beryllium telluride (P4/nmm, no. 129), temperature: 300, bands: hse06, carriers: holes, doping: 19; strained cells' stresses (r2SCAN+rVV10); longitudinal elastic constant c_l (input to AMSET): 46 GPa
SnPbDyNa (P4mm, no. 99); r2SCAN; V/N: 28 Å^3/atom
BiMnRb (P4/nmm, no. 129); r2SCAN+rVV10; DOS effective mass of electrons m_de: 0.14 mₑ; lightest principal electron mass: 0.14 mₑ; heaviest principal electron mass: 0.18 mₑ; interband spacing to the next-higher band at the electron band edge: 0.62 eV; m*_DOS,h: 2.55 mₑ; lowest hole effective mass in any crystal direction: 0.51 mₑ